Simulation summary

Y2RhIrAl4 (space group Amm2) was studied in DFT (r2SCAN), where its ratio of absorption cross-section to particle volume for a small sphere suspended in water at wavelengths of 400 to 700 nm equals 19 μm²/μm³ and its ratio of absorption cross-section to particle volume for a small sphere suspended in water at wavelengths of 700 to 1350 nm equals 6.1 μm²/μm³.